LiF(100) facet, ligand transfer F* + BFCl2 → Cl* + BF2Cl, which hands Cl to a top Li atom (originally bonded to 5 F), 1.18 nm² cell; ωB97M-V//r2SCAN+rVV10 (remark: r2SCAN+rVV10 missed its lab check on barriers; a higher saddle may lie on the way; a lower path may exist; the saddle covers only a later part of the step); forward activation barrier starting from the adsorbed reactant: 0.59 eV; ΔE_TS (relative to the separated reactants): -0.34 eV
clean W(110) surface, C atom (bonded to O and Ru, and to 2 W of the surface) of intact adsorbed RuCpEt(CO)2, coverage 0.88 per nm²; RPBE ΔSCF on r2SCAN+rVV10 geometries (remark: not checked against measurements); core-level C 1s binding-energy shift (relative to C bonded to O and Ru in gaseous RuCpEt(CO)2, after adding the adsorbate-free surface's work function): -3.00 eV
Ca-substituted Pbca Hf0.25Zr0.75O2 (antipolar orthorhombic), Ca/(all cations) = 6.25%, compensating O vacancy site fraction = 3.12%, stress-free, one quasi-random Zr23Hf7Ca2O62 cell; HSE06 on r2SCAN+rVV10 geometries (remark: not checked against measurements); total energy relative to the ferroelectric orthorhombic phase (Pca21): -10.9 meV per formula unit
interstitial C defect in the near-interface region of an Al2O3/4H-SiC(0001) stack, 5.4 Å into the 4H-SiC from interface 2, the C face, (000-1), of 4H-SiC against Al2O3, bonded to 1 C + 2 Si at charge +2, bonded to 4 Si at charge -2; TASK (remark: one site in one model; the defect moves or rebonds away from this site; its depth differs with its charge; the same calculation in HSE06 missed its lab check); effective Hubbard correlation energy U of the defect at charge -1: -0.08 eV
amorphous oxide of In and Zn in the atomic ratio 1:3, In atom (with a share of the trapped electrons; neighbours O at 2.12, 2.23, 2.26, 2.26 and 2.45 Å; nearest metal In at 3.04 Å; 2.0 Å from the defect) at an O vacancy (charge 0; the missing O was bonded to 2 In and 2 Zn; nearest metals In at 1.5 Å, In at 2.0 Å, Zn at 2.5 Å, Zn at 2.9 Å and Zn at 3.0 Å); DFT-r2SCAN (remark: a learned potential made the glass; includes a lasting rearrangement of the glass); change in atomic-sphere s occupancy Δn_s (same atom, with the defect minus without): 0.07
the reaction Si3H8* → SiH3SiH2SiH2* + H* on Si-terminated IrSi(011) (axes b < a < c) precovered with 2.5 CH2CHCH2 per nm², 1.57 nm² cell; harmonic transition-state theory on optB88-vdW//rev-vdW-DF2 (remark: the same calculation in rev-vdW-DF2 missed its lab check on clean surfaces' barriers; it may split as it lands; the saddle has no imaginary mode on a rigid slab; the layer rearranges into a higher form than its reference, and a lower one may exist; the saddle is mainly another motion than the bond's breaking); log₁₀ of the forward rate constant k_f (s⁻¹) at 200 °C: 7.9; log₁₀ of the forward rate constant k_f (s⁻¹) at 300 °C: 8.7; log₁₀ of the forward rate constant k_f (s⁻¹) at 400 °C: 9.2
wurtzite CdS (P63mc), Se on S's site; DD-RSH-CAM (remark: a charge may not be stable; a further charge may be stable); maximum stable charge state: 2 e; lowest stable net charge: 0.00 e
a-ZrSiO4, one H2O molecule, at one cell's lowest site, centred 2.39 Å from the nearest atom of the undisturbed glass, closest contact H to O 2.00 Å; PBE0-D3(BJ) on r2SCAN+rVV10 geometries (remark: not checked against measurements; a learned potential made the glass; bonds of the glass change; for the intact gas, which may also react with the glass); incorporation energy E_inc (free-gas reference, negative means bound): -0.95 eV
process WF5(NiPr2)(g) + e⁻ → WF4(NiPr2)(g) + F⁺(g) + 2e⁻; ωB97M-V//ωB97X-D3(BJ) (remark: not checked against measurements); 0 K thermochemical limit for the reaction: 21.75 eV
amorphous phase of In-Ga-Zn-O with 2:1:2 cation stoichiometry, O atom (bonded to 3 In and 1 Zn at 1.99 to 2.26 Å), defect-free, quenched sample 6; LAK on r2SCAN geometries (remark: such values missed their lab check; a learned potential made the glass); C_Q(¹⁷O): -2.21 MHz
tetragonal SnO2 (P42/mnm) doped with 5.7×10²⁰ cm⁻³ Br (1.04% of the O sites), periodic array of neutral dopants, at the undoped r2SCAN lattice, site symmetry mm2, no spin-orbit coupling; LAK on r2SCAN geometries (remark: not checked against measurements; another form is close in energy, and other methods may prefer it); electron–dopant coupling strength (RMS matrix element × cell volume, Δk = 0.57 Å⁻¹, 1.07 eV from the CB edge): 78 eV Å³
clean Ru(0001) surface, band of the skeletal bend at W bonded to five F and three Ru (mixed with the Ru-F stretch of F bonded to Ru and W; the higher in wavenumber of 2 such; one mode per cell) at the reacting site before the step WF5* → WF4* + F* (earlier: WF6 dissociates at its bond to F), 1.0 nm² cell; rev-vdW-DF2 (remark: such values missed their lab check in r2SCAN+rVV10); harmonic wavenumber: 345 cm^-1
a-HfSiO4, reaction Si-O + CH3OH → Si-OCH3 + H-O of one molecule with one Si-O bond, at one 1.62 Å bond picked as typical, with the attacked Si bonded to 4 O, and the leaving O to 2 Si at an angle of 133° to the bond; r2SCAN on r2SCAN+rVV10 geometries (remark: barely checked against measurements; a learned potential made the glass; probably about 0.2 eV too low, to judge by coupled cluster on molecules; the search is unsure in glasses with a metal); transition-state energy relative to the gas-phase molecule and pristine glass: 2.24 eV; E_a (from the molecule's lowest state next to the bond): 0.84 eV
Ga on Al's site near the interface of amorphous Al2O3 on amorphous InGaZnO4, 0.4 Å into the amorphous Al2O3 from interface 2, at a site bonded to 4 O, Fermi level at the VBM of amorphous InGaZnO4, against α-Ga and fcc Al; HISS (remark: one site in one model; a hybrid's energy for a metal is a doubtful reference; not checked against measurements); defect formation energy in charge state 0: 3.17 eV
clean Al(111) surface, gain peak (mostly the symmetric C-H stretch of CH3 bonded to N; the lower in wavenumber of 2 such) in the infrared difference spectrum (after less before, reacting groups only, field normal to the surface, 20 cm-1 line width) of the step Hf(NMe2)4 → Hf(NMe2)3* + NMe2*, 1.1 nm² cell; r2SCAN+rVV10 (remark: such values missed their lab check in r2SCAN+rVV10; the product may have lower forms); harmonic wavenumber: 2903 cm^-1
HfO2 (Pca21), Sr on Hf's site next to Sr on Hf's site, charge 0, spin 1, about C1 symmetry, nucleus: O with 1 O at 2.07 Å, 2 Hf at 2.10 to 2.11 Å and 1 Sr at 2.32 Å, with the most spin; DFT-HSE06 (remark: the electron may be partly the host's own); oxygen-17 hyperfine interaction tensor eigenvalue closest to zero: 19.9 MHz; intermediate-magnitude principal value of the ¹⁷O hyperfine tensor: 20.2 MHz; ¹⁷O HFC principal value A_ii (greatest in magnitude): -128 MHz; core contribution to the ¹⁷O Fermi contact term: 42.6 MHz
interstitial H in amorphous InGaZnO4 (cooled at 270 K/ps), 168-atom sample no. 8; DFT-HSE06 (remark: a learned potential made the glass; the activation energy is too high, to judge by measurements); long-range migration barrier from the lowest-energy site, charge state +1: 1.00 eV
3C-carborundum (F-43m), sodium-on-carbon substitution, charge +2, 1 unpaired electron, Na relaxed off the site, no free-carrier scattering; PBEsol (partly with r2SCAN force constants) + T-matrix and Boltzmann transport (remark: the same calculation in r2SCAN missed its lab check on dopants that give free carriers; the defect's scattering is probably a little low; leaves out scattering by the defect's spin or reorientation; rough, as it's largely extrapolated to long waves; from a small supercell, whose images affect the defect strongly; rough, as an atom is too loosely held to be harmonic); phonon thermal conductivity at room temperature and a defect density of 1 × 10²¹ cm⁻³: 55.9 W/(m·K)
gaseous CoCp(C2Me2)(CO), name: (2-butyne)(carbonyl)(cyclopentadienyl)cobalt; binary-encounter-Bethe (BEB) theory on Hartree-Fock orbitals with an ωB97M-V threshold (remark: not checked against measurements; its ionization threshold is unsure); total ionization cross section at an incident electron energy of 50 eV: 23.4 Å²; total ionization cross section at an incident electron energy of 70 eV: 25.4 Å²; total ionization cross section at an incident electron energy of 100 eV: 25.4 Å²; total ionization cross section at an incident electron energy of 200 eV: 21.2 Å²; total ionization cross section at an incident electron energy of 500 eV: 13.1 Å²; total ionization cross section at an incident electron energy of 1000 eV: 8.09 Å²
interstitial H near the interface of ZrO2/SiO2 on Si(001), 1.4 Å into the amorphous ZrO2 from interface 3, the second interface of SiO2 with ZrO2, bonded to 1 O at charge +1, bonded to 2 Zr at charge -1; DFT-HSE06 (remark: one site in one model); net spin moment, q = +1: 0.00 Bohr magnetons; d(H–O), shortest bond of the H atom, q = +1: 0.976 Å; IAO charge of the H atom, charge state +1: 0.39 e
wurtzite ZnO (P63mc), N on O's site next to Na on Zn's site, charge -1, spin 1/2, about C3v symmetry; DD-PBE0 on HSE06 geometries; N↑ − N↓ summed over all N atoms: 0.85 electrons; N↑ − N↓ summed over all Na atoms: 0.04 electrons; N↑ − N↓ summed over all O atoms: 0.08 electrons; N↑ − N↓ summed over all Zn atoms: 0.04 electrons
the first transition state in the aqueous cleavage of the Ti-N bond of TiF3-NH2 (a cluster model of the oxidised surface of a nitride of Ti) by H3PO4, 3 further explicit waters, etchant at 1 mol/L, a path on which the metal first binds the new group; at this point: Ti-O forms; B3LYP-D4/C-PCM; Ti(central)–N(leaving) bond length: 2.154 Å; modulus of the imaginary frequency ω_i: 43 cm^-1; forming Ti–O bond distance: 3.249 Å; ∠(forming bond, bond to LG): 63 degrees
excess sulfur atom in a-Ti35Al15N50, in one cell, at the highest saddle of the easiest endless path, with nearby atoms Ti 2.33, Ti 2.41, Ti 2.43, Ti 2.60, N 2.61, N 2.66, Ti 2.96 Å away, without zero-point energy; RPBE on rescaled r2SCAN geometries (remark: not checked against measurements; a site's energy may be too low, if the glass itself settled; the glass itself settled at a saddle, which makes this unsure; a most stable site has a host atom moved to another place, and a lower one may have been missed; for H in metallic glasses such barriers are mostly above the measured ones; a learned potential made the glass); activation energy of the diffusion coefficient: 4.40 eV
2H-tungsten(IV) selenide, defect pair of a nitrogen-on-selenium substitution and a nitrogen-on-selenium substitution, 2H polytype, at the measured lattice, charge 0, Cs symmetry, local vibrational mode: the highest of 8, shared by the defect's N and N; DFT-HSE06; harmonic wavenumber: 617 cm^-1